DFT results

crystal	symmetry	theory	net moment [μB/atom]
CaGdBi	P6$_3$/mmc, hexagonal	PBE	0.00